Crystal & System & Functional & Mean BEC of Ti [e] & Mean BEC of Hf [e] & Mean BEC of Zr [e] & Mean BEC of O [e] \\
\hline
Pca2₁ Hf$_{0.5}$Zr$_{0.5}$O$_{2}$ with 12.5% Ti on the cation sites & (111) film, -2% epitaxial strain, one Hf$_{14}$Zr$_{14}$Ti$_{4}$O$_{64}$ SQS supercell & r2SCAN+rVV10 & 5.23 & 5.30 & 5.38 & -2.66 \\